Computed values

| Compound | Space group | System | Theory | Remark | Result |
|---|---|---|---|---|---|
| NaTl2AlF6 | Fm-3m | - | r²SCAN | - | formation enthalpy -2.99 eV/atom |
| Ga7P4As3 | Cm | neutral As_P center (site 2 of 4), 42-atom cell, from the pure elements | HSE06 | doubtful: it includes the strain energy of another functional's geometry | defect formation energy 0.11 eV |
| MnHfAs2 | P-3m1 | P substituting for As (next to 3 Hf and 3 Mn), 1 in 16 | PET-OMat-S (machine-learned potential) | - | substitution energy -0.39 eV |
| SrScAgSSe2 | Cmcm | - | r²SCAN | - | volume per atom 23.1 Å³/atom |
| Cs2HfCl5I | I4mm | - | DSH | - | calculated E_gap 5.71 eV |
| GeP | R3m | two-dimensional structure, 4 layers | PBEsol+D3 | doubtful | E_vac − E_CBM 4.71 eV |
| Sr2Ni6Sn | C2/m | - | r²SCAN | - | B0 83 GPa |
| Zn2SeTe | I-42m | - | PBEsol | - | harmonic average of the effective mass of holes over crystal directions 0.210 m0 |
| CdSnO3(0 1 0) slab | P21/m | 11.4 Å film | MACE-MPA-0 (machine-learned potential) | - | surface energy per unit area 0.99 J/m² |
| ZrP2O7(0 0 1) slab | Pnnm | 5.4 Å film | HSE03 | - | calculated E_gap 4.99 eV |
| lithium niobite (LiNbO2) | - | Br_O center, 1 in 16 | vdW-DF | doubtful: it includes the strain energy of another functional's geometry | substitution energy 5.85 eV |
| PbCo2F6 | P-31m | neutral V_F center, 27-atom cell | HSE06 | - | calculated widest DOS gap near the Fermi level EF 1.818 eV; calculated E_LUMO − E_HOMO 1.818 eV; net spin magnetization integrated over the cell 17 μB; largest single-site spin moment (m_max) 2.787 μB |